First-principles data

* Ta2VC3 (Immm), +2.4% biaxial strain in the (100) plane, other dimensions held: PET-MAD-S 1.6 (machine-learned potential) E_strain 21.20 meV atom⁻¹, average in-plane normal stress (+ tensile, − compressive) 12.91 GPa
* BiSbTe3 (R3m), +0.75% [11-20] uniaxial strain: DFT-LDA E_strain 0.298 meV atom⁻¹, stress along the uniaxial loading direction (positive for tension) 0.398 GPa
* Al2B2BaO7 (R32): revPBE+D3 (remark: doubtful) hole effective mass mh* harmonically averaged over directions 4.956 m_e
* AlLaO3 (Imma), +2.4% biaxial strain parallel to (001): r²SCAN longest O bond length in the first coordination shell 1.948 Å, lattice strain Δd/d0 of the (001) planes -1.168 %
* In2AlP2As (Imm2): DFT-LDA V/N 23.9 A^3/atom
* BaO6Sc2Zr (P21/c): MACE-MPA-0 (machine-learned potential) V/N 15.8 A^3/atom
* GeSc2SeTe3, sheet: GGA-PBEsol (remark: doubtful) work function φ 5.48 eV
* ZrTa5CN5 (P3m1): PET-MAD-S 1.6 (machine-learned potential) enthalpy of formation -1.26 eV/atom
* C2SbTa (P3m1): GGA-PBE mass density 7.883 g/cm3, nearest-neighbor distance averaged over all atoms 2.150 Å, a-axis length 3.578 Å, c-axis lattice parameter 12.42 Å, Sb-site bond distance averaged over the first neighbor shell 2.249 Å
* F7Li2Ni2 (Ima2): PBE+U V/N 11.9 A^3/atom
* N8Nb3Ta3V2 (P3m1), -1% [11-20] uniaxial strain: GGA-PBEsol D(E) averaged from about 0.4 eV below to about 0.4 eV above EF 0.130 states/eV per atom, E_strain 1.806 meV atom⁻¹, stress along the uniaxial loading direction (positive for tension) -5.608 GPa
* BaO6Ru2Sr (Fm-3m), biaxially strained by -4.5% in the (001) plane, cell otherwise fixed: GGA-PBE nearest-neighbor distance averaged over all atoms 2.089 Å, shortest Ru nearest-neighbour distance 1.913 Å, longest Ru bond length in the first coordination shell 2.003 Å